First-principles data

Within ωB97M-V without VV10//ωB97X-D3(BJ), gaseous CF3CH2CHF2 (name: 1,1,1,3,3-pentafluoropropane) is found to have a permanent dipole moment of 1.49 D and a mean electronic polarisability at zero frequency of 6.42 Å3.

Within DFT-PBEsol, nickel monoaluminide (Pm-3m) (in biaxial tension in (110), equal strains in the plane, free along its normal) (remark: not checked against measurements) is found to have a first-peak true stress of the perfect crystal in biaxial tension of 19.3 GPa and a biaxial engineering strain at peak stress of 12 %.

An O atom (neighbours Ga at 1.81 Å (which has 5 O), In at 2.08 Å (5 O), In at 2.09 Å (6 O)) in a-InGaO (In:Ga = 3:1) (defect-free, quenched sample 1, 1 eV broadening, energy scale calibrated to ZnO's measured peak) was studied in r2SCAN with half a core hole (remark: not checked against measurements; a learned potential made the glass), where its oxygen K-edge photoabsorption cross section at peak 1 of 4 equals 0.94 Mb, its cross section at the 2nd of 4 maxima in the O K-edge NEXAFS equals 0.91 Mb, its σ_abs at the 3rd of 4 O K-edge peaks equals 0.98 Mb and its peak absorption cross section σ_peak at the oxygen K edge (4th peak out of 4) equals 0.69 Mb.

a dangling bond of N3≡Si• type near the GaN(1-100)/Si3N4 interface (5.0 Å into the amorphous Si3N4 from interface 2, total charge 0, reaction: Si• + H2 → Si-H + H) was studied in DFT-r2SCAN (remark: one path at one site in one model; the released atom ends up bonded, not free; an end point may not be fully relaxed; the bonds that change differ from those named; more than one step, with one saddle converged; the path dips below its end; only H's modes are counted; not checked against measurements), where its zero-point energy correction to the forward activation energy, with hydrogen equals -0.158 eV, its forward-barrier shift from zero-point motion with deuterium equals -0.112 eV, its zero-point vibrational energy correction to the reverse activation barrier, ordinary hydrogen (¹H) equals -0.137 eV, its zero-point vibrational energy correction to the reverse activation barrier, deuterium isotope equals -0.097 eV, its change in reaction energy due to zero-point energy, for hydrogen equals -0.021 eV and its difference in zero-point energy between products and reactants, with deuterium equals -0.015 eV.

Within DFT-HSE06, In vacancy decorated with 2 H atoms near the amorphous HfO2/amorphous In3GaZn2O8 interface (3.2 Å into the amorphous In3GaZn2O8 from interface 1) (remark: one site in one model; this method missed its lab check) is found to have an isotropic 17O hyperfine parameter at the most spin-polarized atom in charge state 0 of -40.5 MHz.

Within rev-vdW-DF2, acac adsorbed on Si-terminated CoSi2(111) (acac: acetylacetonate) is found to have a sum of net atomic Bader charges over the adsorbate of -1.02 e, a work function shift on adsorption at 1 adsorbate per 1.12 nm² of -1.29 eV and a maximum harmonic vibrational wavenumber of the adsorbate of 3108 cm-1.

the Zn + Os system (two neutral atoms in free space) (lowest electronic state found, relative to the separate atoms) was studied in scalar-relativistic LDA (remark: not checked against measurements), where its interatomic potential at 0.8 Å equals 442.7 eV and its interatomic potential at 0.9 Å equals 263.7 eV.

Within harmonic transition-state theory on rev-vdW-DF2, the reaction Hf(N(CH3)2)3(NH2)* → Hf(N(CH3)2)2(NH2)* + N(CH3)2* on Hf/N-terminated HfN(100) (remark: this method missed its lab check on barriers; the program warned about an electronic state) is found to have a 300 °C reverse rate constant per site at unit coverages, log10(k/s⁻¹) of 7.0.

Within TASK on r2SCAN geometries, SiGe (F-43m) with Bi on 0.926% of the Si sites (2.2×10²⁰ cm⁻³) (ordered alloy, periodic array of neutral dopants, at the undoped r2SCAN lattice, no spin-orbit coupling) (remark: not checked against measurements) is found to have a M_rms·V_cell for dopant scattering of electrons (q = 0.38 Å⁻¹, states 0.00 eV from E_c) of 94 eV Å³.

the reaction Al(CH3CH(CH2)CH3)3Cl* → Al(CH3CH(CH2)CH3)3* + Cl* on Al-terminated RuAl(100) was studied in optB88-vdW//rev-vdW-DF2 (remark: this method puts whole depositions too far uphill), where its reaction energy for separately adsorbed reactants and products equals 0.13 eV.

Au on Si's site in 4H-SiC (P63mc) (4H polytype, hexagonal (h) Si site, neutral, 3 unpaired electrons) was studied in r2SCAN + T-matrix (remark: not checked against measurements; leaves out scattering by the defect's spin or reorientation), where its resonant frequency of phonon–defect scattering equals 2.9 THz.

Within DFT-r2SCAN, a Zn atom (bonded to 6 O; 3.32 Å from the defect) at interstitial H (charge -1; as H on metal; nearest metals Zn at 1.6 Å, Ga at 2.6 Å, Ga at 2.7 Å, Ga at 3.1 Å and Ga at 3.1 Å) in non-crystalline In–Ga–Zn oxide with [In]:[Ga]:[Zn] = 2:3:1 (remark: not checked against measurements; a learned potential made the glass; usually not the lowest form at this charge; without the cell's charged background, about 0.2 eV higher per unit of positive charge; with the core hole its sign may differ) is found to have a Zn 1s binding energy shift in the initial-state approximation, relative to the Zn mean in the pristine film of -0.89 eV and a ΔE_B(Zn 1s, initial state) with respect to the same site in the defect-free cell of -0.02 eV.

a free-standing (110) slab of monoclinic (P21/c) Hf0.5Zr0.5O2 with 6 cation layers (Hf and Zr in alternate planes, bare) was studied in r2SCAN+rVV10 (remark: not checked against measurements; the k-mesh can miss a band edge), where its electron affinity from the bulk CBM, averaged over both surfaces equals 1.79 eV.

Within DFT-PBEsol, Cl segregated to the coincidence interface between Mo(110) and TiN(001) (one solute atom per 0.84 nm², matched at 12:10 surface cells, rotated by 26.2°, TiN strained by -1.9% and -4.1%) (remark: the same calculation in r2SCAN missed its lab check; an idealized interface, with no sites tried inside the TiN; the fracture surfaces are metastable) is found to have a solute-induced change in the work of separation per solute atom in the Rice-Wang model, solute on the TiN side after fracture (negative = embrittling) of -2.59 eV.

Substitutional La on the Al site (La_Al) in α-alumina (charge +2, spin 1, about C1 symmetry, nucleus: Al with 5 O at 1.78 to 2.01 Å, 2.25 Å from the atom with the most spin, mean of 2 alike) was studied in DD-PBE0 on HSE06 geometries (remark: the isotropic part lacks core polarization), where its ²⁷Al isotropic hyperfine coupling constant equals -11.2 MHz and its axial part b of the aluminum-27 hyperfine interaction (A∥ = A_iso + 2b) equals -0.16 MHz.

Ta(CH3)2Cl* dissociation to Ta(CH3)Cl* + CH3* on TaSi2(10-12)-Si was studied in harmonic transition-state theory on optB88-vdW//rev-vdW-DF2 (remark: the same calculation in rev-vdW-DF2 missed its lab check on barriers; the surface itself rearranges), where its log10(k_1/s⁻¹), forward step, T = 200 °C equals 6.8, its log10(k_1/s⁻¹), forward step, T = 300 °C equals 7.9 and its log10(k_1/s⁻¹), forward step, T = 400 °C equals 8.6.